Simulation summary

formula, symmetry, case, method, result
rock-salt indium(II) telluride, -, -, r²SCAN+rVV10, minimum plasma frequency over polarization directions 6.80 eV; fraction of incident solar radiation absorbed by a flat surface 38 %; plasmonic quality factor −ε1/ε2 at 1064 nm 7.09; spectral reflectance at 1064 nm 94 %; visible light transmittance of a film 10 nm thick 29 %; polarization contrast in reflectance at 1064 nm 0 points
Tl2ScSe2, R-3m, "wavelength: 633, thickness: 10", DFT-PBE, "minimum plasma frequency over polarization directions 0.44 eV; spectral reflectance at 633 nm 43 %; plasmonic quality factor −ε1/ε2 at 633 nm 0.00; CIELAB lightness 72; red–green coordinate a* 1; b* color value (+ yellow, − blue) -2"
Sc2Zr3S7, C2/m, "wavelength: 633, thickness: 200", DFT-PBEsol, minimum plasma frequency over polarization directions 0.86 eV; second-highest principal plasma energy divided by the highest 0.71; spectral reflectance at 633 nm 36 %; plasmonic quality factor −ε1/ε2 at 633 nm 0.00; CIELAB lightness 62; red–green coordinate a* 8
BaCuZnP2, I-4m2, "wavelength: 633, thickness: 10", DFT-PBEsol, "minimum plasma frequency over polarization directions 3.33 eV; spectral reflectance at 633 nm 32 %; plasmonic quality factor −ε1/ε2 at 633 nm 0.00; CIELAB lightness 65; red–green coordinate a* -2; b* color value (+ yellow, − blue) -3"
Na2Au2Sn, R-3m, "wavelength: 633, thickness: 10", DFT-PBEsol, minimum plasma frequency over polarization directions 3.90 eV; second-highest principal plasma energy divided by the highest 1; spectral reflectance at 633 nm 61 %; plasmonic quality factor −ε1/ε2 at 633 nm 0.13; CIELAB lightness 84; red–green coordinate a* -6
Sr2RhHg, Fm-3m, "wavelength: 633, thickness: 10", DFT-PBEsol, minimum plasma frequency over polarization directions 5.16 eV; second-highest principal plasma energy divided by the highest 1; spectral reflectance at 633 nm 63 %; plasmonic quality factor −ε1/ε2 at 633 nm 0.65; CIELAB lightness 82; red–green coordinate a* -1
PbMgTa2O6, R3, "wavelength: 633, thickness: 200", DFT-PBEsol, minimum plasma frequency over polarization directions 1.43 eV; second-highest principal plasma energy divided by the highest 0.64; energy width ΔE of the transparent range above the lowest plasmon resonance 0.00 eV; spectral reflectance at 633 nm 42 %; plasmonic quality factor −ε1/ε2 at 633 nm 0.36; CIELAB lightness 60
Zr2PCl2, R-3m, "wavelength: 633, thickness: 10", r²SCAN+rVV10, minimum plasma frequency over polarization directions 0.45 eV; second-highest principal plasma energy divided by the highest 1; spectral reflectance at 633 nm 46 %; plasmonic quality factor −ε1/ε2 at 633 nm 0.00; CIELAB lightness 68; red–green coordinate a* 5
LiBi2Sb, P4/mmm, -, r²SCAN+rVV10, minimum plasma frequency over polarization directions 7.54 eV; fraction of incident solar radiation absorbed by a flat surface 7 %; plasmonic quality factor −ε1/ε2 at 1064 nm 2.19; spectral reflectance at 1064 nm 92 %; visible light transmittance of a film 10 nm thick 27 %; polarization contrast in reflectance at 1064 nm 16 points
LiMgAuIn, F-43m, -, DFT (r2SCAN), minimum plasma frequency over polarization directions 7.23 eV; fraction of incident solar radiation absorbed by a flat surface 31 %; plasmonic quality factor −ε1/ε2 at 633 nm 0.02; spectral reflectance at 633 nm 20 %; visible light transmittance of a film 10 nm thick 55 %; polarization contrast in reflectance at 633 nm 0 points
cubic SrVO3, Pm-3m, -, DFT (r2SCAN), minimum plasma frequency over polarization directions 3.26 eV; fraction of incident solar radiation absorbed by a flat surface 67 %; T_vis (20 nm film) 79 %
SrSbTe2, P4/mmm, -, r²SCAN+rVV10, minimum plasma frequency over polarization directions 6.48 eV